TiPdGe in #187, neutral germanium vacancy (V$_{Ge}$), periodic cell with 36 atoms by r2SCAN meta-GGA → density of states within about 0.4 eV of the Fermi level 0.634 states/eV per atom
Ta$_2$WMo in #216 by r2SCAN meta-GGA → density of states within about 0.4 eV of the Fermi level 0.717 states/eV per atom
Y$_4$Ag$_3$Ga in #166, neutral silver vacancy (V$_{Ag}$) (site 1 of 2), periodic cell with 32 atoms by HSE06 hybrid DFT → density of states within about 0.4 eV of the Fermi level 0.605 states/eV per atom
Rh$_2$Al$_3$ in #164, neutral interstitial rhodium (Rh$_{i}$), periodic cell with 30 atoms by DFT (PBEsol) → density of states within about 0.4 eV of the Fermi level 0.392 states/eV per atom
MgRuAs in #62, neutral magnesium-on-ruthenium antisite (Mg$_{Ru}$), periodic cell with 24 atoms by r2SCAN meta-GGA → density of states within about 0.4 eV of the Fermi level 0.390 states/eV per atom
Zr$_3$NbCo$_8$ in #160, tantalum replacing zirconium (Ta$_{Zr}$) (next to 12 Co, 1 Nb and 3 Zr), dopant: Ta, 11.1% by DFT (PBEsol) → density of states within about 0.4 eV of the Fermi level 1.312 states/eV per atom
MoP$_2$ (molybdenum diphosphide) in #36, bromine replacing phosphorus (Br$_{P}$) (4-fold site), 1 out of 24 by HSE06 hybrid DFT → density of states within about 0.4 eV of the Fermi level 0.129 states/eV per atom
Cu$_2$ZnSnO$_4$ in #25, gallium replacing zinc (Ga$_{Zn}$), 1 out of 4 by HSE06+D3(BJ) (remark: doubtful: the run may have ended in a false, metastable or unconverged electronic or spin state) → density of states within about 0.4 eV of the Fermi level 0.064 states/eV per atom, spin polarisation near the Fermi level -91.06 %
MnCu$_4$In in #186, neutral manganese-on-indium antisite (Mn$_{In}$), periodic cell with 36 atoms by SOGGA → density of states within about 0.4 eV of the Fermi level 0.460 states/eV per atom, spin polarisation near the Fermi level -20.42 %, net spin moment of the cell 28.95 μB, largest spin moment on one atom 3.875 μB
Sc2Mn3Al in R-3m, neutral Mn vacancy, 24-atom cell by HSEsol → density of states within about 0.4 eV of the Fermi level 0.581 states/eV per atom
Fe6Co5Pd in P-3m1, Ir substituting for Co (site 3 of 3), 1 in 15 by r2SCAN meta-GGA → density of states within about 0.4 eV of the Fermi level 0.609 states/eV per atom, spin polarisation near the Fermi level -55.35 %, net spin moment of the cell 82.76 μB, largest spin moment on one atom 3.163 μB
TiNb$_3$C$_3$ in #160, neutral interstitial nitrogen (N$_{i}$), periodic cell with 28 atoms by HSE06 hybrid DFT → density of states within about 0.4 eV of the Fermi level 0.243 states/eV per atom
HfNbNiSi$_2$ in #12, cobalt replacing nickel (Co$_{Ni}$), 1 out of 6 by r2SCAN+SOC → density of states within about 0.4 eV of the Fermi level 0.510 states/eV per atom
NbNiSi$_2$ in #129 by DFT (PBEsol) → density of states within about 0.4 eV of the Fermi level 0.584 states/eV per atom, spin polarisation near the Fermi level -3.01 %, largest spin moment on one atom 0.139 μB
MgLa$_2$Pd$_2$ in #127, neutral interstitial oxygen (O$_{i}$), periodic cell with 30 atoms by r2SCAN+D3(BJ)-ATM → density of states within about 0.4 eV of the Fermi level 0.638 states/eV per atom
ZrNi$_4$Ga in #216, cadmium replacing gallium (Cd$_{Ga}$), 1 out of 4 by r2SCAN+SOC → density of states within about 0.4 eV of the Fermi level 0.772 states/eV per atom